monoclinic Al2SiO5 (space group C2/c) | DFT-PBEsol | formation enthalpy: -2.97 eV atom⁻¹ [experimental value: Al2SiO5 (sillimanite, Pnma): formation enthalpy = -3.3477 eV/atom (298 K)]
CuBiTe2 (space group R3m) | DFT-PBE (remark: doubtful: it includes the strain energy of another functional's geometry) | formation enthalpy: 0.02 eV atom⁻¹ [experimental value: CuBiTe2 (phase not stated): formation enthalpy = -61.3 kJ/mol (298 K, EMF)]
tetragonal MnGe4Se2Te3 (space group I4mm) | PET-OMat-S (machine-learned potential) | formation enthalpy: -0.12 eV atom⁻¹
rhombohedral ordered SnS0.5Se0.5 (space group R-3m) | rev-vdW-DF2 | formation enthalpy: -0.52 eV atom⁻¹
hexagonal SrTiZn6Ge3 (space group P-6) | PET-MAD-S 1.6 (machine-learned potential) | formation enthalpy: -0.22 eV atom⁻¹
monoclinic Au2AgIn3Sn6 (space group Cm) | DFT-r2SCAN (remark: doubtful: it includes the strain energy of another functional's geometry) | formation enthalpy: 0.04 eV atom⁻¹
rhombohedral Sn3PtS8 (space group R-3m) | DFT-PBEsol | formation enthalpy: -0.45 eV atom⁻¹
hexagonal ditantalum nitride (space group P63/mmc) | LAK (remark: doubtful: it includes the strain energy of another functional's geometry) | formation enthalpy: -0.74 eV atom⁻¹ [experimental value: Ta2N (phase not stated): formation enthalpy = -65 kcal/mol (298 K)]
monoclinic Rb2SrPbBr6 (space group P21/c) | SevenNet-0 (machine-learned potential) | formation enthalpy: -1.77 eV atom⁻¹
orthorhombic Nd3NiGe2 (space group Pnma) | DFT-PBE | formation enthalpy: -0.73 eV atom⁻¹
monoclinic BiSbSeTe2 (space group C2/m), C2/m-type order, 56% pairs of dissimilar atoms | PBEsol+D3(BJ) | formation enthalpy: -0.23 eV atom⁻¹
B2NSb (space group C2/m) | DFT (LDA) (remark: doubtful: it includes the strain energy of another functional's geometry) | formation enthalpy: -0.01 eV atom⁻¹
trigonal ordered In0.5Al0.5Bi (space group P3m1) | DFT-PBEsol | formation enthalpy: 0.11 eV atom⁻¹
rhombohedral Sc4GaAl2N7 (space group R3m) | PET-OMat-S+D3(BJ) (machine-learned potential) | formation enthalpy: -1.59 eV atom⁻¹
cubic Ta6AlSb (space group Pm-3) | rSCAN | formation enthalpy: -0.15 eV atom⁻¹
tetragonal Ga4NPAs2 (space group P-42m) | WC (remark: doubtful: it includes the strain energy of another functional's geometry) | formation enthalpy: -0.20 eV atom⁻¹
tetragonal Sr2PtSeO6 (space group I4/m) | DFT-PBE | formation enthalpy: -1.50 eV atom⁻¹
Pb2ScNbO6 (space group Pmm2) | DFT-PBEsol | formation enthalpy: -2.37 eV atom⁻¹
rhombohedral ordered In0.5Ga0.25Al0.25N (space group R3m) | PBE+D3(BJ) | formation enthalpy: -0.42 eV atom⁻¹
Sn3SiO8 (space group P2) | MACE-MPA-0 (machine-learned potential) | formation enthalpy: -1.98 eV atom⁻¹
orthorhombic Ta2W3CN4 (space group Amm2) | DFT-r2SCAN (remark: doubtful: it includes the strain energy of another functional's geometry) | formation enthalpy: -0.62 eV atom⁻¹
tetragonal silica (space group I41/amd) | DFT-PBEsol (remark: doubtful: it includes the strain energy of another functional's geometry) | formation enthalpy: -2.73 eV atom⁻¹ [experimental value: SiO2 (phase not stated): formation enthalpy = -910.9 kJ/mol (298 K)]
orthorhombic MoIrSiGe (space group Pmm2) | MS2 (remark: doubtful: it includes the strain energy of another functional's geometry) | formation enthalpy: -0.16 eV atom⁻¹
orthorhombic Zn2VGe2 (space group Imm2) | PET-OMat-S (machine-learned potential) | formation enthalpy: 0.12 eV atom⁻¹
tetragonal Zn6STe5 (space group P-4m2) | DFT-PBEsol | formation enthalpy: -0.43 eV atom⁻¹
Sn2C (space group P-3m1) | DFT-PBE | formation enthalpy: 0.93 eV atom⁻¹
trigonal HfWTaC3 (space group P3m1) | PET-OMAD-S (machine-learned potential) | formation enthalpy: -0.56 eV atom⁻¹
GeBiSb3S7 (space group P3m1) | DFT-r2SCAN (remark: doubtful: it includes the strain energy of another functional's geometry) | formation enthalpy: -0.25 eV atom⁻¹
rhombohedral PbCd3Se4 (space group R3m) | DFT-PBEsol | formation enthalpy: -0.47 eV atom⁻¹
AgAsSe2 (space group R-3m) | DFT-PBEsol | formation enthalpy: -0.09 eV atom⁻¹ [experimental value: AgAsSe2 (phase not stated): formation enthalpy = -54.4 kJ/mol (298 K, EMF)]
rhombohedral GaYN2 (space group R3m) | DFT-PBE | formation enthalpy: -0.82 eV atom⁻¹
rhombohedral Na3Co3MnO8 (space group R-3m) | PBE+U | formation enthalpy: -1.68 eV atom⁻¹